DFT results

Crystal, Symmetry, Method, G_Hill [GPa], Young's modulus (Voigt–Reuss–Hill average) [GPa], Elastic modulus C11 [GPa], Elastic modulus C12 [GPa], Elastic modulus C13 [GPa], Elastic modulus C33 [GPa]
BiLu2N, "P4/nmm, No. 129", DFT (PBEsol), 24.99, 68.05, 129.9, 126.2, 26.17, 139.4